Calculated properties

BaPt<sub>2</sub>Zn<sub>2</sub> (space group I4/mmm), neutral H in an interstitial position, cell size N<sub>atoms</sub> = 25; HSE06 hybrid DFT; density of electronic states g(E) within roughly 0.4 eV on either side of the Fermi level: 0.279 states/eV per atom
Nb<sub>6</sub>WPd (space group I4/mmm), Zr-for-Nb substitution (next to 12 Nb, 1 Pd and 1 W), 1/24 substitution; r²SCAN+SOC (remark: doubtful: it includes the strain energy of another functional's geometry); substitution energy E<sub>sub</sub>: 0.4 eV
MgCdS2 (space group P3m1), neutral Mg vacancy (site 1 of 3), 48-atom cell; HSE06 hybrid DFT; computed largest gap near E<sub>F</sub>: 1.826 eV; computed energy gap between occupied and unoccupied states: 0.707 eV; net μ<sub>spin</sub> per cell: 2 μB; largest single-site spin moment (m<sub>max</sub>): 0.393 μB
Sr<sub>2</sub>HgPBi (space group P2<sub>1</sub>/m), neutral P-on-Hg antisite defect, 30 atoms per supercell, pure elements as reference; r2SCAN meta-GGA; formation energy: 0.7 eV
BaIn<sub>2</sub>Te<sub>4</sub> (space group P4/nbm), (101) facet, slab thickness = 8.1 Å; HSE06 hybrid DFT; E<sub>surf</sub>: 0.4 J/m^2
Mo<sub>4</sub>Cr<sub>3</sub> (space group I4/mmm); r²SCAN+rVV10; density of electronic states g(E) within roughly 0.2 eV on either side of the Fermi level: 0.618 states/eV per atom
HfIr<sub>5</sub>Al<sub>4</sub> (space group P4/mmm); HSE06 hybrid DFT (remark: doubtful: it includes the strain energy of another functional's geometry); enthalpy of formation: -1.2 eV atom⁻¹
Sr<sub>3</sub>VPO<sub>8</sub> (space group R3m); GGA-PBEsol (remark: doubtful); m<sub>h</sub>* (harmonic average over directions): 2.362 mₑ
Mo<sub>2</sub>RhCo (space group P4/mmm), W-for-Mo substitution, 1/16 substitution; vdW-DF3-opt2 (remark: doubtful: it includes the strain energy of another functional's geometry); substitution energy E<sub>sub</sub>: 0.0 eV
NbMo<sub>3</sub>Se<sub>4</sub>Te<sub>4</sub> (space group P3m1); DFT-LDA; density of electronic states g(E) within roughly 0.4 eV on either side of the Fermi level: 0.324 states/eV per atom
rutile GeO<sub>2</sub>, Ta-for-Ge substitution, 1/8 substitution; TASK (remark: doubtful: differences from other cells or methods may come from unequal k-meshes, smearings or other settings); largest single-site spin moment (m<sub>max</sub>): 0.747 μB
MgCdO2 (space group Pmmn), (010) surface, 9.0 Å film; HSE06 hybrid DFT; mean nearest-neighbor separation: 2.166 Å; distance between the top and bottom atomic planes of the slab: 6.871 Å; smallest interatomic separation: 2.100 Å
LiLaGe<sub>2</sub> (space group Pnma), (001) facet, slab thickness = 5.4 Å; GGA-PBEsol; computed direct gap E<sub>g</sub>,dir: 0.260 eV
TaFeB (space group P-62m), (10-10) surface, 5.1 Å film; r2SCAN meta-GGA (remark: doubtful: it includes the strain energy of another functional's geometry); E<sub>surf</sub>: 3.5 J/m^2
PdPt3Sn8 (space group Pm-3m); PET-MAD-S 1.6 (machine-learned potential); bulk elastic modulus: 79 GPa
IrGaO<sub>4</sub> (space group I4<sub>1</sub>md); TM (remark: doubtful: it includes the strain energy of another functional's geometry); enthalpy of formation: -1.2 eV atom⁻¹
ZrTiSn (space group P4/nmm), (101) surface, 10.6 Å film; r2SCAN meta-GGA; density of electronic states g(E) within roughly 0.2 eV on either side of the Fermi level: 1.173 states/eV per atom
Y2Pt4NiAl3 (space group P-4m2), neutral Pt vacancy (site 3 of 3), 30-atom cell; HSE06 hybrid DFT; density of electronic states g(E) within roughly 0.4 eV on either side of the Fermi level: 0.384 states/eV per atom
ordered TaSe<sub>0.25</sub>S<sub>2.75</sub> (space group Pm); rev-vdW-DF2; enthalpy of formation: -1.0 eV atom⁻¹
Sc2RuCo (space group Fm-3m), (110) surface, 8.8 Å film; HSE06 hybrid DFT (remark: doubtful: it includes the strain energy of another functional's geometry); E<sub>surf</sub>: 2.2 J/m^2
In<sub>4</sub>AlAsSb<sub>4</sub> (space group Imm2), Ge-for-Sb substitution (site 2 of 4), 1/12 substitution; HSE06 hybrid DFT; computed largest gap near E<sub>F</sub>: 0.379 eV; computed energy gap between occupied and unoccupied states: 0.000 eV
Mo6BiSe8 (space group R-3), Ti substituting for Mo, 1 in 12; r2SCAN meta-GGA (remark: doubtful: the cells may differ in a second way, such as a distortion that only some of them made, so their differences needn't come from the stated change); substitution energy E<sub>sub</sub>: -1.0 eV
SrAg8Ga4 (space group C2/m), neutral Ag vacancy (14-fold site), 26-atom cell; GGA-PBEsol; density of electronic states g(E) within roughly 0.4 eV on either side of the Fermi level: 0.318 states/eV per atom
Sc2MnRh3 (space group P-3m1), (11-20) surface, 8.8 Å film; r2SCAN meta-GGA; density of electronic states g(E) within roughly 0.2 eV on either side of the Fermi level: 0.542 states/eV per atom; spin polarisation near the Fermi level: -13.77 %; largest single-site spin moment (m<sub>max</sub>): 4.295 μB
Hf<sub>2</sub>Nb<sub>2</sub>CN<sub>2</sub> (space group Imm2), (010) facet, slab thickness = 11.2 Å; HSE06 hybrid DFT; density of electronic states g(E) within roughly 0.2 eV on either side of the Fermi level: 0.320 states/eV per atom
Ta<sub>2</sub>W<sub>2</sub>SSe<sub>7</sub> (space group Pm), neutral Se vacancy (site 7 of 7), 24 atoms per supercell, pure elements as reference; rVV10; formation energy: 3.1 eV
Ba<sub>4</sub>Ag<sub>2</sub>Ga (space group R-3m), Pb-for-Ag substitution, 1/8 substitution; HISS; density of electronic states g(E) within roughly 0.4 eV on either side of the Fermi level: 0.668 states/eV per atom
Ba6Mg5Ag (space group Cmmm), (010) surface, 9.0 Å film; r²SCAN+SOC (remark: doubtful); density of electronic states g(E) within roughly 0.2 eV on either side of the Fermi level: 1.145 states/eV per atom
Rb<sub>2</sub>TcF<sub>6</sub> (space group P-3m1), neutral interstitial F, cell size N<sub>atoms</sub> = 27; r2SCAN meta-GGA (remark: doubtful: the average over energy may be far from the value at the Fermi level itself, and can even change the other way); density of electronic states g(E) within roughly 0.4 eV on either side of the Fermi level: 0.794 states/eV per atom
ZrRhAs (space group Pnma); r2SCAN meta-GGA; lattice parameter a: 6.652 Å; unit cell dimension b: 3.927 Å; c-axis length: 7.583 Å; theoretical density: 9.022 g/cm^3; mean nearest-neighbor separation: 2.592 Å; smallest interatomic separation: 2.504 Å
Pd4Cu (space group I4/mmm), Zn substituting for Cu, 1 in 5; GGA-PBEsol; substitution energy E<sub>sub</sub>: -1.2 eV
BaTiSe<sub>3</sub> (space group P3m1), (11-20) facet, slab thickness = 9.0 Å; DFT-LDA; ionisation energy: 4.2 eV